Calculated properties

Calculations on GeSi2 (P3m1) with DFT (PBEsol) yield a shear modulus (Hill average) of 59.00 GPa, a Young's modulus (Hill average) of 143.9 GPa, an elastic constant C11 of 172.1 GPa, an elastic constant C12 of 47.10 GPa and an elastic constant C13 of 37.52 GPa. With GFN1-xTB (tight binding), we obtain for SiGe (Imm2) a shear modulus (Hill average) of 38.78 GPa, a Young's modulus (Hill average) of 99.54 GPa, a Poisson's ratio (Hill average) of 0.283, a Vickers hardness (empirical estimate) of 5.856 GPa, a longitudinal speed of sound in a polycrystal of 5.959 km/s and a transverse speed of sound in a polycrystal of 3.277 km/s. Calculations on In4Ga3P2As5 (R3m) with MACE-MPA-0 (machine-learned potential) yield a shear modulus (Hill average) of 24.36 GPa, a Young's modulus (Hill average) of 63.75 GPa, an elastic constant C11 of 92.84 GPa, an elastic constant C12 of 38.71 GPa, an elastic constant C13 of 31.90 GPa and an elastic constant C33 of 108.6 GPa. Calculations on Ag3Ga4 (I4/mmm) with PET-OMAD-S (machine-learned potential) yield a shear modulus (Hill average) of 7.08 GPa, a Young's modulus (Hill average) of 20.59 GPa, an elastic constant C11 of 95.25 GPa, an elastic constant C12 of 60.87 GPa, an elastic constant C13 of 67.17 GPa and an elastic constant C33 of 85.15 GPa.